DFT results

| formula | space group | case | method | remark | result |
|---|---|---|---|---|---|
| Sn₄TeS₃ | Pm | - | HSE06+SOC | - | Seebeck coefficient S of the undoped material at 300 K 123 uV/K; Seebeck coefficient S of the undoped material at 900 K 34 uV/K |
| Cs2Au2P2S6 | C2/m | 197Au Mössbauer spectrum | r2SCAN+rVV10 | - | quadrupolar splitting for Au -5.73 mm/s; main component V_zz of the EFG tensor at Au -54.0 ×10²¹ V/m²; asymmetry parameter of the electric field gradient at Au 0.07 |
| Sr₂IrPd₃Sb₄ | P4̄m2 | 193Ir Mössbauer spectrum | r2SCAN meta-GGA | - | quadrupolar splitting for Ir -0.32 mm/s; main component V_zz of the EFG tensor at Ir -2.09 ×10²¹ V/m²; asymmetry parameter of the electric field gradient at Ir 0.00 |
| Sc2Mg2Fe | I4/mmm | - | r2SCAN+SOC | - | m_orb(Fe) for M ∥ c 0.053 Bohr magnetons; m_L(Fe) with spins along the a direction 0.056 Bohr magnetons |
| PaOBr | P2/m | - | HSE06 hybrid DFT | - | computed band gap 1.1 eV |
| Zr₆AuIn | P4/mmm | 197Au Mössbauer spectrum | r2SCAN meta-GGA | - | quadrupolar splitting for Au -0.12 mm/s; main component V_zz of the EFG tensor at Au -1.11 ×10²¹ V/m²; asymmetry parameter of the electric field gradient at Au 0.00 |
| Ag₂CdSnSeS₃ | Cm | - | r2SCAN+rVV10 | - | 1D u_rms(Ag) at 298 K 0.231 Å; 1D u_rms(Cd) at 298 K 0.159 Å; 1D u_rms(Sn) at 298 K 0.120 Å; 1D u_rms(Se) at 298 K 0.164 Å; 1D u_rms(S) at 298 K 0.150 Å |
| Mg₂HfO₄ | C2/m | Hf_Mg | r2SCAN with HSE06 band edges | further charges may be stable | 0–0 transition energy for hole capture starting from charge state +1 4.30 eV; lattice reorganization energy λ (h⁺ capture, initial q = +1) 1.60 eV; mean phonon energy ħω for hole capture at q = +1 54 meV; lower-bound estimate of the Huang–Rhys parameter S for hole trapping in charge state +1 29.7; classical activation energy for non-radiative capture of a hole by the defect with charge +1 1.14 eV; emission maximum assuming radiative hole capture by a center of charge +1 2.70 eV |
| BaLaAl | Cmcm | - | r2SCAN meta-GGA | - | average Bader charge of Ba 0.45 e; average Bader charge of La 0.81 e; average Bader charge of Al -1.27 e |
| zinc-blende boron arsenide | - | V_As-mediated N_As diffusion, 1- charge state | HSE06 hybrid DFT | In r2SCAN the search met a form with two or more host atoms on other elements' sites, 4.0 eV under the path's top; The lowest form's or the saddle's largest moves, in the smaller cell and then in HSE06, add up to over 0.8 Å, so HSE06's value is less sure; At the highest saddle the closed shell isn't the lowest electronic state; If the spin changes on the way, to 2 unpaired electrons, the barrier in r2SCAN could be as low as 6.27 eV | E_mig for 3D diffusion 6.68 eV |
| BaAgSF | P4/nmm | - | r2SCAN+SOC | - | intrinsic carrier concentration n_i at T = 900 K 8.3e+14 per cm³ |
| amorphous Sb50S27Te23 | - | - | r2SCAN with HSE06's shift | a learned potential made the glass; this method failed a lab check: Tauc gap, between like materials | computed optical band gap E_g from the Tauc plot 0.702 eV |